{"compound": "TlPO4", "space_group": "Cmcm", "system": "holes", "method": "HSE06+SOC", "thermopower S with 1e+18 carriers/cm³ at 300 K [μV/K]": 620, "thermopower S with 1e+19 carriers/cm³ at 300 K [μV/K]": 423, "thermopower S with 1e+20 carriers/cm³ at 300 K [μV/K]": 236, "thermopower S with 1e+21 carriers/cm³ at 300 K [μV/K]": 89}
{"compound": "alpha-silver antimony sulfide", "space_group": "C2/c, No. 15", "system": "n-type carriers", "method": "HSE06+SOC", "thermopower S with 1e+21 carriers/cm³ at 300 K [μV/K]": -21}
{"compound": "Sr3In5", "space_group": "Cmcm", "system": "electrons", "method": "r2SCAN+SOC", "remark": "The undoped crystal's own electrons and holes change the coefficient by 10 μV/K or more up to 10²¹ per cm³ at 300 K, up to 10²¹ at 600 K and up to 10²¹ at 900 K, and the second set's often at heavier doping and lower temperature too. Those values, of which some even have their sign reversed, hang on the overlap, and on giving electrons and holes the same relaxation time. r2SCAN can close a real gap. HSE06 gives these bands no gap", "thermopower S with 1e+18 carriers/cm³ at 300 K [μV/K]": 5, "thermopower S with 1e+19 carriers/cm³ at 300 K [μV/K]": 5, "thermopower S with 1e+20 carriers/cm³ at 300 K [μV/K]": 5}
{"compound": "Ge2Sb2S5", "space_group": "P-3m1, No. 164", "system": "hole transport", "method": "HSE06+SOC", "thermopower S with 1e+18 carriers/cm³ at 300 K [μV/K]": -7, "thermopower S with 1e+21 carriers/cm³ at 300 K [μV/K]": 19}
{"compound": "LaSb5O12", "space_group": "R-3m, No. 166", "system": "hole transport", "method": "HSE06+SOC", "thermopower S with 1e+18 carriers/cm³ at 300 K [μV/K]": 697, "thermopower S with 1e+19 carriers/cm³ at 300 K [μV/K]": 499, "thermopower S with 1e+20 carriers/cm³ at 300 K [μV/K]": 303, "thermopower S with 1e+21 carriers/cm³ at 300 K [μV/K]": 122}
{"compound": "rubidium hexachloroplumbate (Rb2PbCl6)", "space_group": "Fm-3m, No. 225", "system": "hole transport", "method": "HSE06+SOC", "thermopower S with 1e+18 carriers/cm³ at 300 K [μV/K]": 733, "thermopower S with 1e+19 carriers/cm³ at 300 K [μV/K]": 535, "thermopower S with 1e+20 carriers/cm³ at 300 K [μV/K]": 340, "thermopower S with 1e+21 carriers/cm³ at 300 K [μV/K]": 163}
{"compound": "CaMgTe2", "space_group": "R-3m", "system": "electrons", "method": "HSE06+SOC", "thermopower S with 1e+18 carriers/cm³ at 300 K [μV/K]": -452, "thermopower S with 1e+19 carriers/cm³ at 300 K [μV/K]": -259, "thermopower S with 1e+20 carriers/cm³ at 300 K [μV/K]": -104, "thermopower S with 1e+21 carriers/cm³ at 300 K [μV/K]": -47}
{"compound": "InBi3Te6", "space_group": "R3m, No. 160", "system": "n-type carriers", "method": "r2SCAN+SOC", "remark": "The undoped crystal's own electrons and holes change the coefficient by 10 μV/K or more up to 10¹⁹ per cm³ at 300 K, up to 10¹⁹ at 600 K and up to 10²⁰ at 900 K, and the second set's often at heavier doping and lower temperature too. Those values hang on the gap, and on giving electrons and holes the same relaxation time. r2SCAN usually makes a gap too narrow. HSE06 gives these bands a gap of 0.03 eV", "thermopower S with 1e+21 carriers/cm³ at 300 K [μV/K]": -33}
{"compound": "cubic antiperovskite copper palladium nitride", "system": "hole transport", "method": "HSE06+SOC", "thermopower S with 1e+18 carriers/cm³ at 300 K [μV/K]": 32, "thermopower S with 1e+19 carriers/cm³ at 300 K [μV/K]": 37, "thermopower S with 1e+20 carriers/cm³ at 300 K [μV/K]": 56, "thermopower S with 1e+21 carriers/cm³ at 300 K [μV/K]": 17}
{"compound": "Cu2CsICl2", "space_group": "P2_1/m, No. 11", "system": "hole transport", "method": "HSE06+SOC", "thermopower S with 1e+18 carriers/cm³ at 300 K [μV/K]": 616, "thermopower S with 1e+19 carriers/cm³ at 300 K [μV/K]": 418, "thermopower S with 1e+20 carriers/cm³ at 300 K [μV/K]": 228, "thermopower S with 1e+21 carriers/cm³ at 300 K [μV/K]": 64}
{"compound": "Al6(BO3)5F3", "space_group": "P63/m", "system": "electrons", "method": "r2SCAN+SOC", "thermopower S with 1e+21 carriers/cm³ at 300 K [μV/K]": -12}
{"compound": "Ta3S2", "space_group": "Aem2, No. 39", "system": "hole transport", "method": "r2SCAN+SOC", "remark": "The undoped crystal's own electrons and holes change the coefficient by 10 μV/K or more up to 10²⁰ per cm³ at 300 K, up to 10²⁰ at 600 K and up to 10²¹ at 900 K, and the second set's often at heavier doping and lower temperature too. Those values hang on the overlap, and on giving electrons and holes the same relaxation time. r2SCAN can close a real gap", "thermopower S with 1e+18 carriers/cm³ at 300 K [μV/K]": 6}
{"compound": "yttrium hexacyanocobaltate (YCo(CN)6)", "space_group": "P6_3/mmc, No. 194", "system": "n-type carriers", "method": "r2SCAN+SOC", "thermopower S with 1e+21 carriers/cm³ at 300 K [μV/K]": -54}
{"compound": "TiGeTe6", "space_group": "C2/m, No. 12", "system": "n-type carriers", "method": "r2SCAN+SOC", "remark": "The undoped crystal's own electrons and holes change the coefficient by 10 μV/K or more up to 10¹⁹ per cm³ at 600 K and up to 10²⁰ at 900 K, and the second set's often at heavier doping and lower temperature too. Those values hang on the gap, and on giving electrons and holes the same relaxation time. r2SCAN usually makes a gap too narrow. HSE06 gives these bands a gap of 0.48 eV", "thermopower S with 1e+21 carriers/cm³ at 300 K [μV/K]": -31}
{"compound": "YSb3S6", "space_group": "P2_1/m, No. 11", "system": "hole transport", "method": "HSE06+SOC", "thermopower S with 1e+21 carriers/cm³ at 300 K [μV/K]": 12}
{"compound": "Ga7Cs", "space_group": "R-3m, No. 166", "system": "n-type carriers", "method": "HSE06+SOC", "thermopower S with 1e+18 carriers/cm³ at 300 K [μV/K]": -35, "thermopower S with 1e+19 carriers/cm³ at 300 K [μV/K]": -35, "thermopower S with 1e+20 carriers/cm³ at 300 K [μV/K]": -33}
{"compound": "BiLaO3", "space_group": "R3c, No. 161", "system": "hole transport", "method": "HSE06+SOC", "thermopower S with 1e+18 carriers/cm³ at 300 K [μV/K]": 730, "thermopower S with 1e+19 carriers/cm³ at 300 K [μV/K]": 532, "thermopower S with 1e+20 carriers/cm³ at 300 K [μV/K]": 337, "thermopower S with 1e+21 carriers/cm³ at 300 K [μV/K]": 166}
{"compound": "C4H2KN3O", "space_group": "P2_1/c, No. 14", "system": "hole transport", "method": "r2SCAN+SOC", "remark": "The holes are so heavy that they may hop rather than move in bands, which the calculation assumes", "thermopower S with 1e+18 carriers/cm³ at 300 K [μV/K]": 804, "thermopower S with 1e+19 carriers/cm³ at 300 K [μV/K]": 605, "thermopower S with 1e+20 carriers/cm³ at 300 K [μV/K]": 406, "thermopower S with 1e+21 carriers/cm³ at 300 K [μV/K]": 204}
{"compound": "Ta4Ca5O15", "space_group": "P-3c1, No. 165", "system": "hole transport", "method": "HSE06+SOC", "remark": "The holes are so heavy that they may hop rather than move in bands, which the calculation assumes", "thermopower S with 1e+18 carriers/cm³ at 300 K [μV/K]": 800, "thermopower S with 1e+19 carriers/cm³ at 300 K [μV/K]": 602, "thermopower S with 1e+20 carriers/cm³ at 300 K [μV/K]": 403, "thermopower S with 1e+21 carriers/cm³ at 300 K [μV/K]": 204}
{"compound": "Na2N2H18B12", "space_group": "P-3m1, No. 164", "system": "hole transport", "method": "HSE06+SOC", "remark": "The holes are so heavy that they may hop rather than move in bands, which the calculation assumes", "thermopower S with 1e+18 carriers/cm³ at 300 K [μV/K]": 796, "thermopower S with 1e+19 carriers/cm³ at 300 K [μV/K]": 598, "thermopower S with 1e+20 carriers/cm³ at 300 K [μV/K]": 400, "thermopower S with 1e+21 carriers/cm³ at 300 K [μV/K]": 204}
{"compound": "Y4C7", "space_group": "P2_1/c, No. 14", "system": "hole transport", "method": "HSE06+SOC", "thermopower S with 1e+21 carriers/cm³ at 300 K [μV/K]": 37}
{"compound": "AgLa3O6", "space_group": "P2/m, No. 10", "system": "hole transport", "method": "HSE06+SOC", "thermopower S with 1e+18 carriers/cm³ at 300 K [μV/K]": 638, "thermopower S with 1e+19 carriers/cm³ at 300 K [μV/K]": 440, "thermopower S with 1e+20 carriers/cm³ at 300 K [μV/K]": 247, "thermopower S with 1e+21 carriers/cm³ at 300 K [μV/K]": 103}
{"compound": "Zn4P6N12Te", "space_group": "I-43m", "system": "holes", "method": "HSE06+SOC", "thermopower S with 1e+18 carriers/cm³ at 300 K [μV/K]": 753, "thermopower S with 1e+19 carriers/cm³ at 300 K [μV/K]": 555, "thermopower S with 1e+20 carriers/cm³ at 300 K [μV/K]": 357, "thermopower S with 1e+21 carriers/cm³ at 300 K [μV/K]": 162}
{"compound": "Ca2BaTe3", "space_group": "P-3m1, No. 164", "system": "hole transport", "method": "r2SCAN+SOC", "thermopower S with 1e+21 carriers/cm³ at 300 K [μV/K]": 21}
{"compound": "strontium zinc tantalate (Sr3ZnTa2O9)", "space_group": "P-3m1, No. 164", "system": "hole transport", "method": "HSE06+SOC", "thermopower S with 1e+18 carriers/cm³ at 300 K [μV/K]": 748, "thermopower S with 1e+19 carriers/cm³ at 300 K [μV/K]": 550, "thermopower S with 1e+20 carriers/cm³ at 300 K [μV/K]": 356, "thermopower S with 1e+21 carriers/cm³ at 300 K [μV/K]": 184}
{"compound": "β-lutetium pyrosilicate", "system": "hole transport", "method": "HSE06+SOC", "thermopower S with 1e+18 carriers/cm³ at 300 K [μV/K]": 685, "thermopower S with 1e+19 carriers/cm³ at 300 K [μV/K]": 487, "thermopower S with 1e+20 carriers/cm³ at 300 K [μV/K]": 294, "thermopower S with 1e+21 carriers/cm³ at 300 K [μV/K]": 132}
{"compound": "Hf2N2Se", "space_group": "P6_3/mmc, No. 194", "system": "hole transport", "method": "HSE06+SOC", "thermopower S with 1e+18 carriers/cm³ at 300 K [μV/K]": 472, "thermopower S with 1e+19 carriers/cm³ at 300 K [μV/K]": 277, "thermopower S with 1e+20 carriers/cm³ at 300 K [μV/K]": 108, "thermopower S with 1e+21 carriers/cm³ at 300 K [μV/K]": 36}
{"compound": "K3Cu3P2", "space_group": "R-3m", "system": "holes", "method": "HSE06+SOC", "thermopower S with 1e+18 carriers/cm³ at 300 K [μV/K]": 661, "thermopower S with 1e+19 carriers/cm³ at 300 K [μV/K]": 463, "thermopower S with 1e+20 carriers/cm³ at 300 K [μV/K]": 270, "thermopower S with 1e+21 carriers/cm³ at 300 K [μV/K]": 108}
{"compound": "Bi4Se3S3", "space_group": "Pmc2_1, No. 26", "system": "hole transport", "method": "HSE06+SOC", "thermopower S with 1e+21 carriers/cm³ at 300 K [μV/K]": 48}
{"compound": "LaCuOSe", "space_group": "P4/nmm", "system": "electrons", "method": "HSE06+SOC", "thermopower S with 1e+18 carriers/cm³ at 300 K [μV/K]": -470, "thermopower S with 1e+19 carriers/cm³ at 300 K [μV/K]": -277, "thermopower S with 1e+20 carriers/cm³ at 300 K [μV/K]": -112, "thermopower S with 1e+21 carriers/cm³ at 300 K [μV/K]": -41}
{"compound": "Sc2GeS4", "space_group": "Pnma", "system": "holes", "method": "HSE06+SOC", "thermopower S with 1e+21 carriers/cm³ at 300 K [μV/K]": 26}
{"compound": "lithium triniobate (LiNb3O8)", "space_group": "P2_1/c, No. 14", "system": "hole transport", "method": "r2SCAN+SOC", "remark": "The holes are so heavy that they may hop rather than move in bands, which the calculation assumes", "thermopower S with 1e+21 carriers/cm³ at 300 K [μV/K]": 125}